isolated slab with 8 metal-atom layers built from bulk P21/c HfO2 in the (011) orientation, with 1 × (O replaced by NH) on each face per 37 Å² cell by HSE06 on r²SCAN+rVV10 geometries (remark: this method missed its lab check; sensitive to the arrangement of H; the k-mesh can miss a band edge) → IP (bulk VBM, average of both sides) 7.05 eV
t-ZrO2 (110) slab in vacuum (P42/nmc, 7 cation layers), indexed on a 3.6 × 3.6 × 5.2 Å cell, bare by one-shot HSE06 on r²SCAN+rVV10 orbitals and geometries (remark: not checked against measurements; it may have no barrier to the lower form; only metastable; the k-mesh can miss a band edge) → ionization energy averaged over both surfaces 8.20 eV, electron affinity referenced to the mean vacuum level of the two surfaces 3.33 eV, calculated energy band gap (counting any surface states) 4.86 eV